First-principles data

At the GGA-PBEsol level, a neutral Al vacancy (next to 3 Ag and 9 Al) in TiAgAl3 (space group R3m) (35-atom cell, from the pure elements) shows a formation enthalpy of 1.15 eV.
At the PBEsol+D3(BJ) level, a neutral Sb-on-Al antisite (next to 4 Sb) in Al5PSb4 (space group I-4) (40-atom cell, from the pure elements) (remark: doubtful: it includes the strain energy of another functional's geometry) shows a formation enthalpy of 1.50 eV.
According to OFR2, a neutral As interstitial (As_{i}) in Ga3AsSb2 (space group Pmm2) (24-atom supercell, elemental reference states) (remark: doubtful: it includes the strain energy of another functional's geometry) has a formation enthalpy of 2.05 eV.
At the HSE06 level, a neutral Ti vacancy in Zr2TiSiO8 (space group Cmm2) (48-atom cell, from the pure elements) shows a formation enthalpy of 15.38 eV.
At the GGA-PBEsol level, a neutral missing C atom (V_{C}) (site 2 of 2) in Zr5C4N (space group C2/m) (30-atom supercell, elemental reference states) (remark: doubtful: it relaxed to a cell whose proportions differ from the given one's by over 8%) shows a formation enthalpy of 1.04 eV.
According to HSE06, a neutral Sb-on-P antisite (Sb_{P}) in In2Ga2PSb3 (space group Amm2) (32-atom supercell, elemental reference states) (remark: doubtful: it includes the strain energy of another functional's geometry) has a formation enthalpy of -0.09 eV.
At the r²SCAN level, a neutral Pt interstitial (Pt_{i}) in Hf2PtAl2 (space group P4/mbm) (40-atom supercell, elemental reference states) shows a formation enthalpy of -1.38 eV.
At the r2SCAN+SOC level, a neutral missing Rh atom (V_{Rh}) in Rh2Pd (space group P-3m1) (27-atom host supercell, Pd-rich regime) (remark: doubtful: it includes the strain energy of another functional's geometry) shows a formation enthalpy of 1.65 eV.